compound  space group  method  result
tetragonal C1 Sc1 Sn1 Y2  P4/mmm, tetragonal  r²SCAN  mean Bader effective charge QB of Y 1.59 e; mean Bader effective charge QB of Sc 1.50 e; mean Bader effective charge QB of Sn -2.27 e; mean Bader effective charge QB of C -2.40 e
hexagonal Au7 Ca3 Sn3  P6₃/m, hexagonal  r²SCAN  mean Bader effective charge QB of Ca 1.44 e; mean Bader effective charge QB of Au -0.77 e; mean Bader effective charge QB of Sn 0.34 e
LaZr2Ag  P4mm  r²SCAN  mean Bader effective charge QB of La 0.65 e; mean Bader effective charge QB of Ag -1.12 e
Pa2O4Te  R-3m  r²SCAN  mean Bader effective charge QB of Pa 2.82 e; mean Bader effective charge QB of O -1.21 e; mean Bader effective charge QB of Te -0.79 e
monoclinic Cl4 H1 Tl1  C2/c, monoclinic  r2SCAN+rVV10  mean Bader effective charge QB of Tl 1.40 e; mean Bader effective charge QB of H 0.43 e; mean Bader effective charge QB of Cl -0.46 e
orthorhombic Ag1 Pt3 Sr4  Pmm2, orthorhombic  r²SCAN  mean Bader effective charge QB of Sr 1.34 e; mean Bader effective charge QB of Pt -1.49 e; mean Bader effective charge QB of Ag -0.92 e
monoclinic H2 P1 Se2 Tl1  C2/m, monoclinic  r2SCAN+rVV10  mean Bader effective charge QB of Tl 0.59 e; mean Bader effective charge QB of P 1.45 e; mean Bader effective charge QB of H -0.52 e; mean Bader effective charge QB of Se -0.50 e
rhombohedral Ag2 Bi1 I6 Tl1  R3, rhombohedral  r2SCAN+rVV10  mean Bader effective charge QB of Tl 0.60 e; mean Bader effective charge QB of Ag 0.40 e; mean Bader effective charge QB of Bi 1.19 e; mean Bader effective charge QB of I -0.43 e
Zr2MoRu  P4/mmm  r²SCAN  mean Bader effective charge QB of Zr 1.31 e; mean Bader effective charge QB of Mo -1.08 e; mean Bader effective charge QB of Ru -1.53 e
triclinic C₂₈H₃₂Br₂CuN₈O₂  P-1, triclinic  r2SCAN+rVV10  mean Bader effective charge QB of N -1.31 e; mean Bader effective charge QB of H 0.16 e; mean Bader effective charge QB of Cu 1.19 e; mean Bader effective charge QB of C 0.30 e; mean Bader effective charge QB of O -1.22 e; mean Bader effective charge QB of Br -0.75 e
orthorhombic Cu1 O4 Ru1 Zn1  Imma, orthorhombic  r2SCAN+U  mean Bader effective charge QB of Cu 1.19 e; mean Bader effective charge QB of Zn 1.35 e; mean Bader effective charge QB of Ru 1.85 e; mean Bader effective charge QB of O -1.10 e
orthorhombic O4 Se3 Sm4  Amm2, orthorhombic  r²SCAN  mean Bader effective charge QB of Sm 2.10 e; mean Bader effective charge QB of O -1.40 e; mean Bader effective charge QB of Se -0.93 e
orthorhombic Ga3 Nb12 Si1  Pmmm, orthorhombic  r²SCAN  mean Bader effective charge QB of Nb 0.33 e; mean Bader effective charge QB of Ga -0.90 e; mean Bader effective charge QB of Si -1.20 e
BaSr3Ca2  P4/mmm  r²SCAN  mean Bader effective charge QB of Ba 0.41 e; mean Bader effective charge QB of Sr 0.52 e; mean Bader effective charge QB of Ca -0.98 e
YSeCl  Pmmn  r2SCAN+rVV10  mean Bader effective charge QB of Y 2.05 e; mean Bader effective charge QB of Se -1.30 e; mean Bader effective charge QB of Cl -0.75 e
monoclinic O6 Os1 Pb2 Tl2  C2/m, monoclinic  r²SCAN  mean Bader effective charge QB of Tl 0.75 e; mean Bader effective charge QB of Pb 1.39 e; mean Bader effective charge QB of Os 2.41 e; mean Bader effective charge QB of O -1.11 e
Ba5Mn3O12Cl  P63/m  r2SCAN+U  mean Bader effective charge QB of Ba 1.64 e; mean Bader effective charge QB of Mn 1.95 e; mean Bader effective charge QB of Cl -0.82 e; mean Bader effective charge QB of O -1.10 e
tetragonal Cd1 O6 Pa1 Pu1  P4₂nm, tetragonal  r2SCAN+U  mean Bader effective charge QB of Cd 1.39 e; mean Bader effective charge QB of Pa 2.99 e; mean Bader effective charge QB of Pu 2.66 e; mean Bader effective charge QB of O -1.17 e
monoclinic As4 Cd2 Cs2 U1  C2/m, monoclinic  r2SCAN+rVV10  mean Bader effective charge QB of Cs 0.74 e; mean Bader effective charge QB of U 1.68 e; mean Bader effective charge QB of Cd 0.39 e; mean Bader effective charge QB of As -0.99 e
tetragonal As1 Br1 Zn2  I-42d, tetragonal  r2SCAN+rVV10  mean Bader effective charge QB of Zn 0.68 e; mean Bader effective charge QB of As -0.77 e; mean Bader effective charge QB of Br -0.60 e
Ga2O3  Cmc21  r²SCAN  mean Bader effective charge QB of Ga 1.97 e; mean Bader effective charge QB of O -1.31 e
Mg3WIr4  P4/mmm  r²SCAN  mean Bader effective charge QB of Mg 1.63 e; mean Bader effective charge QB of W 1.19 e; mean Bader effective charge QB of Ir -1.52 e
orthorhombic Co1 O4 P1  Pna2₁, orthorhombic  r2SCAN+U  mean Bader effective charge QB of Co 1.79 e; mean Bader effective charge QB of P 3.89 e; mean Bader effective charge QB of O -1.42 e
monoclinic C₆H₁₅N₃O₉  P2₁, monoclinic  r2SCAN+rVV10  mean Bader effective charge QB of C 0.85 e; mean Bader effective charge QB of H 0.36 e; mean Bader effective charge QB of O -1.02 e; mean Bader effective charge QB of N -0.47 e
MgZnSe2  P-4m2  r2SCAN+rVV10  mean Bader effective charge QB of Mg 1.64 e; mean Bader effective charge QB of Zn 0.84 e; mean Bader effective charge QB of Se -1.24 e
hexagonal Ga1 In1 Mg4 Pd2  P-6m2, hexagonal  r²SCAN  mean Bader effective charge QB of Mg 1.48 e; mean Bader effective charge QB of Pd -2.58 e; mean Bader effective charge QB of In -0.36 e; mean Bader effective charge QB of Ga -0.42 e
tetragonal In3 Sc12 Y1  P4/mmm, tetragonal  r²SCAN  mean Bader effective charge QB of Sc 0.62 e; mean Bader effective charge QB of In -2.41 e
tetragonal Mg3 Sb1  I4/mmm, tetragonal  r²SCAN  mean Bader effective charge QB of Mg 0.93 e; mean Bader effective charge QB of Sb -2.78 e
tetragonal La1 Rh2 Ti2  I4/mmm, tetragonal  r²SCAN  mean Bader effective charge QB of La 1.39 e; mean Bader effective charge QB of Ti 1.23 e; mean Bader effective charge QB of Rh -1.92 e
orthorhombic Cu1 Ge2 Si1 Sr2  Fmmm, orthorhombic  r²SCAN  mean Bader effective charge QB of Sr 1.38 e; mean Bader effective charge QB of Cu -0.42 e; mean Bader effective charge QB of Ge -0.87 e; mean Bader effective charge QB of Si -0.61 e
TiRh6Ge  P4/mmm  r²SCAN  mean Bader effective charge QB of Ti 1.57 e; mean Bader effective charge QB of Rh -0.34 e; mean Bader effective charge QB of Ge 0.49 e
orthorhombic La1 Se3 Ti1  Pnma, orthorhombic  r²SCAN  mean Bader effective charge QB of La 1.85 e; mean Bader effective charge QB of Ti 1.60 e; mean Bader effective charge QB of Se -1.15 e